DFT results

formula & space group & system & functional & remark & result \\
\hline
Cd$_2$S$_3$Zn(100) & I$\bar{4}$m2, #119 & 4.1 Å thick & PBE & - & surface energy σ 0.29 J m⁻² \\
In3AlSb2P2 & Pmm2 & - & r2SCAN+rVV10 & doubtful: it includes the strain energy of another functional's geometry & energy of mixing ΔE$_{mix}$ (reference states: In$_3$AlP$_4$ and In$_3$AlSb$_4$, both in space group Pmm2) 56.16 meV atom⁻¹ \\
Hf2ZrTiN4 & C2/m & (010) surface, 7.9 Å film & r²SCAN & - & density of states N(E) averaged over approximately E$_F$ ± 0.2 eV 0.499 states/eV per atom \\
ThSb & Fm-3m & (001) surface, 12.6 Å film & r2SCAN+rVV10 & - & WF 3.54 eV \\
Se$_5$Te & C2, #5 & phosphorus atom occupying a tellurium lattice site (P$_{Te}$), ε$_{biaxial}$ = +1.5%, strain plane (010) in the ordered-cell basis, doping level 1/6 & PBEsol & - & energy of substitution 0.60 eV \\
ordered Sn$_{0.5}$Si$_{0.5}$O$_2$(010) & Cmmm, #65 & 9.6 Å thick & PET-OMAD-S+D3(BJ) (machine-learned potential) & - & surface energy σ 1.74 J m⁻² \\
ordered ReNi$_2$Ga$_{0.5}$Al$_{0.5}$(100) & C2/m, #12 & 7.1 Å thick & r²SCAN & - & WF 4.71 eV \\
CoMnPd$_2$ & Pmmm, #47 & - & PBE & - & volume per atom 14.1 Å3/atom \\
TiSSe & P3m1 & sheet, 2 layers & optB88-vdW & doubtful & WF 5.60 eV \\
HfS$_6$Sn$_2$ & C2/m, #12 & bromine atom occupying a sulfur lattice site (Br$_{S}$) (next to 3 Sn), 1 of 18 replaced & PBE+D3(BJ) & - & computed widest gap in the density of states around E$_F$ 0.470 eV; computed energy separation between the highest filled and lowest empty states 0.000 eV \\
MoSe$_4$Ta & Cm, #8 & sheet, layer number N = 1 & r²SCAN & doubtful: it includes the strain energy of another functional's geometry & formation energy from the elements -0.80 eV atom⁻¹ \\
FeSb(11$\bar{2}$0) & P6$_3$/mmc, #194 & 8.0 Å thick & PBEsol & doubtful: it includes the strain energy of another functional's geometry & surface energy σ 1.47 J m⁻² \\